DFT results

* Cd8Mg2SeSTe8 [P1]: optPBE-vdW (remark: doubtful: it includes the strain energy of another functional's geometry) enthalpy of mixing ΔH_mix from the Cm end members Cd4MgSTe4 and Cd4MgSeTe4 0.207 meV per atom